Computed values

Q: What does DFT-PBE give for the (001) surface of AuIn2Sn2 [C2/m] (12.7 Å film)?
A: The mean nearest-neighbour (NN) spacing is 2.975 angstrom, the geometric slab thickness excluding atomic radii is 10.76 angstrom and the shortest interatomic distance is 2.905 angstrom.

Q: What does DFT-PBEsol give for a (100)-oriented MgNbO₆Ta surface [P-42₁m, #113] (9.5 Å film)?
A: The mean nearest-neighbour (NN) spacing is 1.909 angstrom, the geometric slab thickness excluding atomic radii is 9.216 angstrom and the shortest interatomic distance is 1.789 angstrom.

Q: What does DFT-PBEsol give for a (11-20)-oriented CuPt-type AlInP₂ surface (6.0 Å film)?
A: The mean nearest-neighbour (NN) spacing is 2.389 angstrom, the geometric slab thickness excluding atomic radii is 4.614 angstrom and the shortest interatomic distance is 2.330 angstrom.

Q: What does DFT-PBE give for a (100)-oriented NbSi₆W₂ surface [C2/m, #12] (16.0 Å film)?
A: The mean nearest-neighbour (NN) spacing is 2.593 angstrom, the geometric slab thickness excluding atomic radii is 14.41 angstrom and the shortest interatomic distance is 2.513 angstrom.

Task: estimate the DFT-PBE result for a (001)-oriented palladium surface [Fm-3m, #225] (5.9 Å film).
Answer: mean nearest-neighbour (NN) spacing 2.763 angstrom, geometric slab thickness excluding atomic radii 3.873 angstrom and shortest interatomic distance 2.763 angstrom

Task: estimate the DFT (LDA) result for a (11-20)-oriented WC-type niobium mononitride surface (5.8 Å film).
Answer: mean nearest-neighbour (NN) spacing 2.092 angstrom, geometric slab thickness excluding atomic radii 4.182 angstrom and shortest interatomic distance 2.033 angstrom

Q: What does DFT-PBEsol give for a (11-20)-oriented AlCInO surface [P3m1, #156] (6.8 Å film)?
A: The mean nearest-neighbour (NN) spacing is 1.930 angstrom, the geometric slab thickness excluding atomic radii is 5.530 angstrom and the shortest interatomic distance is 1.783 angstrom.

Q: What does DFT-PBE give for a (001)-oriented MnP-type platinum silicide surface (6.0 Å film)?
A: The mean nearest-neighbour (NN) spacing is 2.426 angstrom, the geometric slab thickness excluding atomic radii is 4.904 angstrom and the shortest interatomic distance is 2.405 angstrom.

Q: What does DFT-PBE give for a (100)-oriented KMnP surface [P4/nmm, #129] (7.6 Å film) (remark: not the ground state)?
A: The mean nearest-neighbour (NN) spacing is 2.586 angstrom, the geometric slab thickness excluding atomic radii is 5.944 angstrom and the shortest interatomic distance is 2.207 angstrom.

Task: estimate the DFT (LDA) result for a (10-10)-oriented C₂TaY surface [R-3m, #166] (4.7 Å film).
Answer: mean nearest-neighbour (NN) spacing 2.109 angstrom, geometric slab thickness excluding atomic radii 3.718 angstrom and shortest interatomic distance 1.952 angstrom

Task: estimate the DFT-PBEsol result for a thin film exposing the (001) face of GeIr (about 9 Å thick, with Ga for the outermost Ge).
Answer: mean nearest-neighbour (NN) spacing 2.453 angstrom, vertical height h between the lowest and highest atoms 7.904 angstrom and minimum distance d_min from a substitution site to any atom in the rest of the slab 2.446 angstrom

Task: estimate the DFT-PBE result for a (100)-oriented GeNi₂Si surface [Pmn2₁, #31] (8.5 Å film).
Answer: mean nearest-neighbour (NN) spacing 2.298 angstrom, geometric slab thickness excluding atomic radii 6.918 angstrom and shortest interatomic distance 2.245 angstrom

Task: estimate the DFT-PBEsol result for the (001) surface of Ti2CrN3 [Immm] (17.5 Å film).
Answer: mean nearest-neighbour (NN) spacing 2.035 angstrom, geometric slab thickness excluding atomic radii 16.08 angstrom and shortest interatomic distance 1.965 angstrom

Task: estimate the DFT-PBEsol result for the (110) surface of Nb5CN4 [I4/m] (4.9 Å film).
Answer: mean nearest-neighbour (NN) spacing 2.086 angstrom, geometric slab thickness excluding atomic radii 3.934 angstrom and shortest interatomic distance 2.044 angstrom

Task: estimate the DFT-PBEsol result for a 2D form of Nb₂PdS₆.
Answer: mean nearest-neighbour (NN) spacing 2.390 angstrom, vertical height h between the lowest and highest atoms 3.662 angstrom, unit-cell parameter a 3.226 angstrom, cell parameter along the b axis 17.94 angstrom and average distance d_avg from Nb to the 7 nearest atoms 2.489 angstrom

Q: What does DFT-PBE give for a (11-20)-oriented LiPt surface [P-6m2, #187] (5.5 Å film)?
A: The mean nearest-neighbour (NN) spacing is 2.624 angstrom, the geometric slab thickness excluding atomic radii is 4.773 angstrom and the shortest interatomic distance is 2.551 angstrom.

Task: estimate the DFT-PBEsol result for a (11-20)-oriented MnNiTe₂ surface [R-3m, #166] (7.6 Å film).
Answer: mean nearest-neighbour (NN) spacing 2.569 angstrom, geometric slab thickness excluding atomic radii 6.046 angstrom and shortest interatomic distance 2.511 angstrom

Task: estimate the DFT-PBEsol result for a (11-20)-oriented As₂In₅P₃ surface [R3m, #160] (4.2 Å film).
Answer: mean nearest-neighbour (NN) spacing 2.510 angstrom, geometric slab thickness excluding atomic radii 2.824 angstrom and shortest interatomic distance 2.482 angstrom

Q: What does DFT-PBEsol give for the (010) surface of Pb3Sn2Se2Te3 [Imm2] (6.3 Å film)?
A: The mean nearest-neighbour (NN) spacing is 2.878 angstrom, the geometric slab thickness excluding atomic radii is 3.673 angstrom and the shortest interatomic distance is 2.698 angstrom.

Q: What does DFT-PBE give for the (100) surface of tetragonal BaNi2As2 [I4/mmm] (8.3 Å film)?
A: The mean nearest-neighbour (NN) spacing is 2.529 angstrom, the geometric slab thickness excluding atomic radii is 6.559 angstrom and the shortest interatomic distance is 2.294 angstrom.

Task: estimate the DFT-PBEsol result for a (001)-oriented B1 calcia surface (11.9 Å film).
Answer: mean nearest-neighbour (NN) spacing 2.349 angstrom, geometric slab thickness excluding atomic radii 9.491 angstrom and shortest interatomic distance 2.335 angstrom

Q: What does DFT-PBEsol give for a (110)-oriented AlGaNiPd surface [P4mm, #99] (6.2 Å film)?
A: The mean nearest-neighbour (NN) spacing is 2.483 angstrom, the geometric slab thickness excluding atomic radii is 4.520 angstrom and the shortest interatomic distance is 2.374 angstrom.

Q: What does DFT-PBEsol give for a (001)-oriented GeO₄Ti surface [I4₁/a, #88] (7.7 Å film)?
A: The mean nearest-neighbour (NN) spacing is 1.815 angstrom, the geometric slab thickness excluding atomic radii is 6.868 angstrom and the shortest interatomic distance is 1.779 angstrom.

Task: estimate the DFT-PBE result for a (10-10)-oriented GaIn₅P₆ surface [P31m, #157] (12.5 Å film).
Answer: mean nearest-neighbour (NN) spacing 2.487 angstrom, geometric slab thickness excluding atomic radii 10.94 angstrom and shortest interatomic distance 2.386 angstrom